Calculated properties

iridium diboride (Pmmn, #59), (100) surface plane, 6.3 Å thin film by PBEsol -> work function Φ 5.17 eV